Within r2SCAN meta-GGA, NaTl2BiF6 (P21/c) is found to have a mean Bader charge on sodium atoms of 0.91 e, a mean Bader charge on thallium atoms of 0.87 e, a mean Bader charge on bismuth atoms of 2.20 e and a mean Bader charge on fluorine atoms of -0.81 e.
C26H42N4 (P-1) was studied in r2SCAN+rVV10, where its mean Bader charge on carbon atoms equals 0.10 e, its mean Bader charge on hydrogen atoms equals 0.01 e and its mean Bader charge on nitrogen atoms equals -0.75 e.
Within r2SCAN meta-GGA, LaYCo2Ga2 (P-3m1) is found to have a mean Bader charge on lanthanum atoms of 1.39 e, a mean Bader charge on yttrium atoms of 1.62 e, a mean Bader charge on cobalt atoms of -0.73 e and a mean Bader charge on gallium atoms of -0.77 e.
Within r2SCAN meta-GGA, AmSb3O9 (Cmcm) is found to have a mean Bader charge on americium atoms of 2.25 e, a mean Bader charge on antimony atoms of 3.11 e and a mean Bader charge on oxygen atoms of -1.29 e.
Within r2SCAN+U, NaSr2UF8 (I4/mmm) is found to have a mean Bader charge on sodium atoms of 0.92 e, a mean Bader charge on strontium atoms of 1.72 e, a mean Bader charge on uranium atoms of 2.38 e and a mean Bader charge on fluorine atoms of -0.84 e.
La4InGa2 (R-3m) was studied in r2SCAN meta-GGA, where its mean Bader charge on lanthanum atoms equals 1.05 e, its mean Bader charge on indium atoms equals -0.96 e and its mean Bader charge on gallium atoms equals -1.63 e.
BaNb2O4 (Pbcm) was studied in r2SCAN meta-GGA, where its mean Bader charge on barium atoms equals 1.56 e, its mean Bader charge on niobium atoms equals 1.82 e and its mean Bader charge on oxygen atoms equals -1.30 e.
Hf3Ni6P5 (Pmmn) was studied in r2SCAN meta-GGA, where its mean Bader charge on hafnium atoms equals 1.80 e, its mean Bader charge on nickel atoms equals -0.12 e and its mean Bader charge on phosphorus atoms equals -0.93 e.
Pd3PtCu (P21/m) was studied in r2SCAN meta-GGA, where its mean Bader charge on palladium atoms equals -0.03 e, its mean Bader charge on platinum atoms equals -0.23 e and its mean Bader charge on copper atoms equals 0.33 e.
Within r2SCAN meta-GGA, Ba2MgAu7 (P-4m2) is found to have a mean Bader charge on barium atoms of 1.38 e, a mean Bader charge on magnesium atoms of 1.53 e and a mean Bader charge on gold atoms of -0.61 e.
NaHgScBr6 (P-31c) was studied in r2SCAN+rVV10, where its mean Bader charge on sodium atoms equals 0.88 e, its mean Bader charge on mercury atoms equals 0.80 e, its mean Bader charge on scandium atoms equals 1.94 e and its mean Bader charge on bromine atoms equals -0.60 e.
Sr2AgGe2Si (Fmmm) was studied in r2SCAN meta-GGA, where its mean Bader charge on strontium atoms equals 1.40 e, its mean Bader charge on silver atoms equals -0.61 e, its mean Bader charge on germanium atoms equals -0.82 e and its mean Bader charge on silicon atoms equals -0.55 e.